Simulation summary

EAM (force field) run on Ag6Au8Pt (R-3) finished: C44 = 17.60 GPa, Hill-averaged Poisson ratio = 0.426, polycrystalline longitudinal sound velocity = 3.212 km/s, v_t (polycrystal) = 1.155 km/s, θ_D from the mean sound velocity = 151.6 K
DFT-PBEsol run on SrIrCuZn (R3m), (11-20) surface, 10.7 Å film finished: work function = 3.62 eV
DFT-PBEsol run on Fe3Ni4Pt (I4/mmm), point defect Ga_Pt, 1 in 4 finished: N(E) within ~0.4 eV of E_F = 0.847 states/eV per atom, spin polarization around the Fermi energy = -51.76 %, net spin magnetic moment per cell = 43.34 μ_B, maximum site-projected spin moment = 2.784 μ_B
DFT (r2SCAN) run on AsRhTi, (110)-oriented slab, about 8 Å thick (on the ordered crystal's own axes) finished: ionization energy = 4.14 eV
HISS run on MgN2Zr (Pnma) finished: calculated minimum direct band gap = 3.102 eV
hybrid DFT (HSE06) run on B2Nb3 (P4/mbm), point defect Sc_Nb (6-fold site), 1 in 18 finished: substitution energy = 1.43 eV
PET-MAD-S 1.6 (machine-learned potential) run on AlNb5W4 (P4/mmm) (remark: without LO-TO splitting) finished: ω_max(Γ) = 291 cm⁻¹
DFT (r2SCAN) run on AsHRb2 (Cmcm) finished: lattice parameter a = 8.512 Å, lattice parameter b = 7.988 Å, unit-cell edge length c = 8.509 Å